Calculated properties

ordered LuSBr0.5I0.5 (space group Pmm2, #25) was studied in MACE-MPA-0+D3(BJ) (machine-learned potential) (remark: without LO-TO splitting), where its maximum zone-center phonon frequency (no LO-TO splitting) equals 310 1/cm.